Relaxed structures from a DFT study of the gas-phase oxidative addition RhH(CO)3 + N2H4 → RhH(NH2)2(CO)3

They can include metastable forms and fragments. Learned potentials proposed many of the starting structures.

A free molecule (3 C, 5 H, 2 N, 3 O and 1 Rh atoms, singlet), relaxed in ωB97X-D3(BJ):
14
pbc="F F F"
Rh 0.057 -0.335 -0.126
C -1.288 -0.348 1.52
O -1.984 -0.166 2.386
C -0.916 -1.528 -1.331
O -1.478 -2.146 -2.094
C 1.395 -1.593 0.527
O 2.248 -2.255 0.874
H 1.022 -0.017 -1.287
N 0.955 1.171 0.932
H 1.181 1.898 0.26
H 1.859 0.896 1.308
N -1.182 1.112 -0.871
H -0.874 1.38 -1.801
H -0.997 1.931 -0.295

The reactants' complex (3 C, 5 H, 2 N, 3 O and 1 Rh atoms, singlet), relaxed in ωB97X-D3(BJ):
14
pbc="F F F"
Rh -0.396 0.629 -0.56
C 0.566 0.874 -2.229
O 1.063 1.08 -3.237
C -1.987 -0.481 -0.551
O -2.973 -1.058 -0.596
C -0.111 1.937 0.861
O -0.004 2.763 1.642
H -1.346 1.698 -1.149
N 0.74 -1.129 1.705
H 0.974 -2.083 1.96
H -0.244 -0.97 1.884
N 0.959 -0.909 0.31
H 0.846 -1.759 -0.235
H 1.914 -0.591 0.197
